First-principles data

Q: What does PBE0@PBE give for 4H-zinc selenide (biaxially strained by +1.2% in the (0001) plane)?
A: The calculated smallest direct gap is 3.053 eV.
When ZnSe (F-43m) is measured, the band gap is 2.7 eV (p-type).

Task: estimate the DFT-PBEsol result for CrMoCN (space group P3m1) (biaxially strained by -2% in the (0001) plane).
Answer: volume 10.7 Å³ per atom

Q: What does DFT-PBEsol give for In2Ga2PSb3 (space group Amm2) (+2.4% equibiaxial strain in (001), other strain components zero)?
A: The mean distance to the nearest neighbour is 2.625 Å, the shortest distance from In to its first shell of neighbours is 2.682 Å and the longest distance from In to its first shell of neighbours is 2.870 Å.

Q: What does PBE+D3(BJ) give for HfTiSe4 (space group C2/m) (-2.25% equibiaxial strain in (001), other strain components zero)?
A: The mean distance to the nearest neighbour is 2.569 Å, the shortest distance from Hf to its first shell of neighbours is 2.625 Å and the longest distance from Hf to its first shell of neighbours is 2.632 Å.

Q: What does DFT-PBEsol give for Pb3HfTi2O9 (space group P4/mmm)?
A: The mean electron effective mass is 0.71 electron masses.

Q: What does MACE-MPA-0 (machine-learned potential) give for MnCoPt6 (space group R-3m)?
A: The formation energy is -0.01 eV per atom.

Q: What does DFT-r2SCAN give for TaGe2Sb (space group R3m) (biaxially strained by +1% in the (0001) plane)?
A: The strain normal to the (0001) plane is -0.594 %.

Task: estimate the DFT-PBE result for ZrTiN2 (space group R-3m) (on the lattice of ZrMoN2).
Answer: mean distance to the nearest neighbour 2.212 Å and mean distance from the Ti site to its 6 nearest neighbours 2.191 Å

Task: estimate the DFT-PBEsol result for Mg2Cd2CaZnO6 (space group Cm) (remark: without LO-TO splitting).
Answer: highest zone-center phonon frequency 576 cm⁻¹

Q: What does DFT-PBEsol give for Li2VNbO6 (space group R3)?
A: The hole mass (harmonic mean over directions) is 1.936 m_e.

Q: What does DFT (LDA) give for a 2D slab of niobium disulfide (NbS2)?
A: The work function is 5.55 eV.

Q: What does DFT (LDA) give for MgZnHfSnO6 (space group R3) (uniaxial [0001] strain of +2.4%)?
A: The calculated band gap is 3.08 eV.

Q: What does PBE+D3(BJ) give for Ge3SiO8 (space group R-3) (+1.6% strain along the [1-100] axis, no transverse cell relaxation)?
A: The calculated band gap is 1.44 eV.

Task: estimate the DFT-PBE result for W3MoO12 (space group P4mm) (remark: doubtful).
Answer: hole mass (harmonic mean over directions) 1.653 m_e

Q: What does MACE-MPA-0 (machine-learned potential) give for rock-salt indium nitride (space group Fm-3m) (-2.25% equibiaxial strain in (001), other strain components zero)?
A: The lowest optical phonon at the zone centre (negative if imaginary) is 200.7 cm⁻¹.

Q: What does DFT-PBE give for La2Ni3Ga9 (space group Cmcm)?
A: The formation energy is -0.49 eV per atom.

Task: estimate the SevenNet-l3i5 (machine-learned potential) result for Ta7CrN8 (space group P-3m1).
Answer: volume 10.7 Å³ per atom

Task: estimate the DFT-PBEsol result for a 2D slab of VSnSe4 (remark: doubtful).
Answer: net magnetic moment 0.13 μB per atom

Q: What does PBE+D3(BJ) give for CsLuS2O8 (space group C2/m) (+1.5% equibiaxial strain in (100), other strain components zero)?
A: The energy relative to the unstrained cell is 1.735 meV/atom and the mean in-plane stress, positive in tension is 0.903 GPa.

Q: What does DFT-r2SCAN give for SbSe (space group P63/mmc) (remark: doubtful: it includes the strain energy of another functional's geometry)?
A: The formation energy is 0.08 eV per atom.

Q: What does revTPSS give for Al4C2Ge (space group R3m)?
A: The density of states within about 0.2 eV of the Fermi level is 0.267 states/eV per atom.

Task: estimate the DFT-PBEsol result for HfZrN2 (space group P-6m2) (-0.75% uniaxial strain along [1-100]).
Answer: density of states within about 0.2 eV of the Fermi level 0.260 states/eV per atom, energy relative to the unstrained cell 0.990 meV/atom and uniaxial stress, positive in tension -3.503 GPa

Task: estimate the PBE+D3(BJ) result for WSeTe (space group P-6m2) (biaxially strained by +1.5% in the (0001) plane) (remark: doubtful).
Answer: mean electronic relative permittivity 15.53 and long-wavelength refractive index (mean over directions) 3.941

Q: What does DFT-PBE give for Ga3Al2P3Sb2 (space group R3m) (remark: doubtful: it includes the strain energy of another functional's geometry)?
A: The formation energy is -0.29 eV per atom.